Simulation summary

* stishovite (silicon dioxide) [P42/mnm], (001)-oriented surface, film thickness 8.1 Å: GGA-PBE E_vac − E_CBM 4.41 eV [lab value: SiO2 (amorphous): electron affinity = 0.9 eV (298 K)]
* Sn2F3I [Cmcm], (110) surface, 4.1 Å film: HSE06@PBE E_vac − E_CBM 2.57 eV
* In2AlPAs2 [Cm], (010) surface, 8.2 Å film: DFT-LDA E_vac − E_CBM 4.23 eV
* AlBa2Sb (010) surface [Amm2], film thickness 5.2 Å: PBE+D3(BJ) E_vac − E_CBM 2.09 eV
* tetragonal germanium oxide (110) surface, film thickness 15.6 Å: GGA-PBE E_vac − E_CBM 6.11 eV
* MoSe4W [Pmma], nanosheet, 4 monolayers: DFT-LDA E_vac − E_CBM 4.30 eV
* Sb2SeTe2 [R3m], sheet, 3 layers: HSE06@PBE (remark: doubtful) E_vac − E_CBM 4.98 eV
* CGe2O2 [I-4m2], nanosheet, 1L: PBEsol+D3(BJ) E_vac − E_CBM 5.77 eV
* silver diphosphide (001) surface [P21/c], film thickness 14.2 Å: HSE06@PBE (remark: doubtful: the step to a band edge, which was taken from another method's bands, may not hold here) E_vac − E_CBM 4.97 eV
* lithium chloride, slab model of the (110) surface, thickness ~7 Å, Ag replacing the outermost Li atoms: PW91 E_vac − E_CBM 4.04 eV
* GeSi3 [Cmcm], (110) surface, 6.3 Å film, hydrogen-capped: GGA-PBEsol E_vac − E_CBM 3.51 eV
* wurtzite gallium(III) phosphide (10-10) surface [P63mc], film thickness 13.3 Å: GGA-PBEsol E_vac − E_CBM 3.96 eV [lab value: GaP (F-43m): electron affinity = 4 eV (300 K)]